First-principles data

Task: estimate the r2SCAN meta-GGA result for BaAg2O4 in #88.
Answer: static k value 11.3

Q: What does r2SCAN meta-GGA give for Rb6W2MoO12 in #70?
A: The static k value is 5.2.

Task: estimate the PBEsol+U result for Cr2(CN2)3 in #167.
Answer: static k value 11.0

Q: What does DFT (PBEsol) give for Sb2SeS2 in #11?
A: The static k value is 76.6.

Q: What does r²SCAN+rVV10 give for KAsBr6 in #148?
A: The static k value is 14.4.

Task: estimate the r2SCAN meta-GGA result for K2TaNbO6 in R3m.
Answer: static k value 63.0
Experimentally, KTa0.50Nb0.50O3 (alloy) has a static permittivity of 290 (at 12.5 GHz, 350 nm film on R-plane sapphire, resonant cavity).

Task: estimate the HSE06 hybrid DFT result for La(HF2)3 in #200.
Answer: static k value 29.5

Task: estimate the r2SCAN meta-GGA result for CaPO3F in P21/m.
Answer: static k value 6.5

Task: estimate the r²SCAN+rVV10 result for Cs2AgBiBr6 double perovskite.
Answer: static k value 11.4

Q: What does r2SCAN meta-GGA give for RbNa2O(OH) in #107?
A: The static k value is 9.8.

Q: What does HSE06 hybrid DFT give for YBiAl2O6 in #146?
A: The static k value is 39.6.

Task: estimate the r2SCAN meta-GGA result for BaSrTi2O6 in #8.
Answer: static k value 73.3
Measurements on Ba0.5Sr0.5TiO3 (alloy, Pm-3m) find a static permittivity of 1994 (ceramic, 298 K, at 100 MHz).

Task: estimate the r2SCAN meta-GGA result for α-KBH4 in #216.
Answer: static k value 4.6

Q: What does r2SCAN meta-GGA give for Pr2CoScO6 in P21/c?
A: The static k value is 20.1.

Q: What does r2SCAN meta-GGA give for V2O5 in P212121?
A: The static k value is 18.0.
Experimentally, V2O5 (Pmmn) has a static permittivity of 13.84.

Task: estimate the r2SCAN meta-GGA result for Sm2Zr2O7 in #227.
Answer: static k value 35.8
Measurements on Sm2Zr2O7 (Fd-3m) find a static permittivity of 20.5 (ceramic).

Q: What does r2SCAN meta-GGA give for Ac3ScO6 in #14?
A: The static k value is 36.8.

Q: What does r2SCAN meta-GGA give for HoCuGeCl6 in R3?
A: The static k value is 11.4.

Task: estimate the r²SCAN+rVV10 result for LiF in #225.
Answer: static k value 8.1
Experimentally, it has a static permittivity of 9.2 (bulk).

Task: estimate the r²SCAN+rVV10 result for Tl2HgBr4 in P21.
Answer: static k value 14.0

Q: What does r2SCAN meta-GGA give for ZrTiO4 in #18?
A: The static k value is 73.3.
Experiment gives ZrTiO4 (alpha-PbO2 type, Pbcn) a static permittivity of 42.4 (ceramic, at 8.3 GHz).

Task: estimate the r²SCAN+rVV10 result for RbBF4 in #141.
Answer: static k value 4.3

Task: estimate the r²SCAN+rVV10 result for HfSeS2 in #11.
Answer: static k value 10.3

Q: What does r²SCAN+rVV10 give for YOBr in #129?
A: The static k value is 12.2.